Simulation summary

HSEsol+SOC run on MgRh2Ta(110) surface (space group P4/mmm, tetragonal), film thickness 8.6 Å finished: theoretical electronic band gap = 0.00 eV
r2SCAN+rVV10 run on NiS2 (space group P2_1/c, monoclinic), two-dimensional (2D) nanosheet, 4 layers thick finished: CBM depth below vacuum = 4.68 eV
HSE run on Cd5OS4 (space group I-4m2), (100) surface, 6.1 Å film (remark: doubtful: the cells may differ in a second way, such as a distortion that only some of them made, so their differences needn't come from the stated change) finished: theoretical direct band gap = 1.960 eV
rVV10 run on Bi4Sb2Se4Te5 (space group Cm, monoclinic), two-dimensional (2D) nanosheet, 1L finished: cleavage energy = 0.40 J m⁻²
HSE run on Cu4LaSc(10-10) surface (space group P6/mmm, hexagonal), film thickness 7.3 Å (remark: doubtful: it includes the strain energy of another functional's geometry) finished: surface energy σ = 1.21 J m⁻²
r²SCAN run on GeIrY(010) surface (space group Pnma, orthorhombic), film thickness 4.3 Å finished: surface energy σ = 1.50 J m⁻²
r²SCAN run on CaMg5P4(11-20) surface (space group P-3m1, trigonal), film thickness 8.4 Å finished: ionisation energy = 4.55 eV
GGA-PBEsol run on BaGe2PdSi (space group I4mm, tetragonal), In_Ge center, site fraction 1/10 finished: energy of substitution = 0.41 eV
r2SCAN+D3(BJ) run on FIrS (space group P3m1, trigonal), two-dimensional (2D) nanosheet, 4 layers thick (remark: doubtful: the smearing may have much effect on the result) finished: ionisation energy = 3.91 eV
DFT-LDA run on AlGaS3 (space group R3c, rhombohedral) finished: V/N = 17.1 Å³/atom
r²SCAN run on L12 InPt3, Ta_In center, site fraction 1/8 finished: density of states within about 0.4 eV of the Fermi energy = 0.588 states/eV per atom
r²SCAN run on Hf3Pd5(110) surface (space group P4/mmm, tetragonal), film thickness 9.6 Å finished: ⟨d_NN⟩ = 2.704 angstrom, slab thickness between the outermost nuclei = 7.229 angstrom, shortest nearest-neighbor distance = 2.669 angstrom
r²SCAN run on AlPd5Zn2(100) surface (space group I4/mmm, tetragonal), film thickness 10.0 Å finished: ⟨d_NN⟩ = 2.581 angstrom, slab thickness between the outermost nuclei = 8.301 angstrom, shortest nearest-neighbor distance = 2.502 angstrom
WC run on FeHf2In (space group P4/mmm, tetragonal) finished: density of states within about 0.2 eV of the Fermi energy = 0.985 states/eV per atom
optPBE-vdW run on GeNi5S2 (space group I4/mmm, tetragonal), Br_S center, site fraction 1/8 finished: density of states within about 0.4 eV of the Fermi energy = 0.630 states/eV per atom, maximum local spin moment = 0.000 μB
DFT-LDA run on AlGaIn4Sb6 (space group C2, monoclinic), Sn_In center (site 1 of 4), site fraction 1/12 finished: density of states within about 0.4 eV of the Fermi energy = 0.416 states/eV per atom
GGA-PBEsol run on CrHfP(001) surface (space group Pnma, orthorhombic), film thickness 3.7 Å finished: E_vac − E_F = 3.99 eV
r2SCAN+D3(BJ) run on CaCuMg(100) surface (space group P4/nmm, tetragonal), film thickness 12.7 Å finished: density of states within about 0.2 eV of the Fermi energy = 0.559 states/eV per atom
r2SCAN+D3(BJ)-ATM run on Cu3ScY2(101) surface (space group P4/mmm, tetragonal), film thickness 12.7 Å finished: E_vac − E_F = 3.33 eV
r2SCAN+SOC run on Bi2Ni3Se2 (space group I2_13, cubic), Te_Se center, site fraction 1/8 finished: density of states within about 0.4 eV of the Fermi energy = 0.413 states/eV per atom
SevenNet-0 (machine-learned potential) run on Co2Ni2Ru3 (space group Cm, monoclinic) finished: V/N = 12.2 Å³/atom
GGA-PBEsol run on Co2GeMn (space group P4/mmm, tetragonal), neutral Ge_Co center, relative to the pure elements, supercell of 32 atoms finished: formation enthalpy = 1.52 eV
r2SCAN+D3(BJ) run on ordered Sr0.75Ca0.25SnO3 (space group Pm, monoclinic), neutral V_O center (site 3 of 8), relative to the pure elements, supercell of 40 atoms finished: formation enthalpy = 4.81 eV
r²SCAN run on Nb5Si4 (space group P6_3/mcm, hexagonal), neutral V_Nb center (7-fold site), periodic cell with 36 atoms finished: density of states within about 0.4 eV of the Fermi energy = 0.478 states/eV per atom